DFT results

When a Fe atom occupying a Co lattice site in orthorhombic CoNi3B2 (Fmm2, orthorhombic) (25% Fe) is calculated with DFT-PBEsol, the density of states N(E) averaged over approximately EF ± 0.4 eV is 0.777 states/eV per atom, the spin polarization near the Fermi level is -14.28 % and the maximum spin magnetic moment on a single atom is 1.672 Bohr magnetons.
When a (100)-oriented orthorhombic La3AuAg3 surface (Imm2, orthorhombic) (9.3 Å film) is calculated with DFT-HSE06, the density of states N(E) averaged over approximately EF ± 0.2 eV is 0.603 states/eV per atom.